Computed values

crystal & space group & functional & remark & enthalpy of mixing ΔH$_{mix}$ from the P63mc end members GaN and AlN [meV atom⁻¹] \\
\hline
AlGaN$_{2}$ & Pmc2$_{1}$ & LDA & doubtful: it includes the strain energy of another functional's geometry & 2.839 \\